Calculated properties

Crystal, System, Functional, Remark, Log10 of the uptake rate on Co(0001) over that on SiO2 (150 °C), Log10 of the uptake rate on Co(0001) over that on SiO2 (250 °C), Log10 of the uptake rate on Co(0001) over that on SiO2 (350 °C)
clean (0001) surface of cobalt in comparison with amorphous SiO2 bearing 4.1 OH per square nanometer, "initial uptake of trichloro(cyclopentadienyl)hafnium with no inhibitor, P_prec = 10 Pa", transition-state theory on r²SCAN+rVV10 (no better than guessing on published processes), "this method missed its lab check on sticking probabilities; first steps on ideal surfaces, not a film's selectivity; one patch of a glass that a learned potential made; the slab has a lower form; this approach missed its lab check on selectivity; uptake on Co(0001) may be too high; uptake on SiO2 may be too low", 1.2, 2.2, 2.6